Simulation summary

## Cd5HgS3Te3 (#8), +1.6% (001) biaxial strain
HSE results
theoretical minimum vertical band gap: 1.148 eV
strain energy per atom: 3.220 meV per atom
average in-plane normal stress (+ tensile, − compressive): 1.008 GPa

## KCuSe (P4/nmm)
MS2 results
theoretical minimum vertical band gap: 0.544 eV